- Ca9Sn3N2 (P-3m1), at 600 K: r2SCAN 50% thermal conductivity accumulation frequency 49 cm^-1, 90% thermal conductivity accumulation frequency 134 cm^-1
- Li4FeSnO6 (C2): r2SCAN+U (remark: has imaginary modes) min. phonon freq. (imag. as negative) -183 cm^-1, phonon cut-off frequency ν_max 675 cm^-1, highest LO phonon frequency at Γ 675 cm^-1